Simulation summary

optB88-vdW predicts that Bi4 O10 Si1 Sn1 (Cm, No. 8) has a mean electron effective mass of 0.65 electron masses.
HSE predicts that O5 Ti1 V2(001) surface (Cmcm, No. 63) (9.7 Å thick) has an ionization potential of 4.82 eV.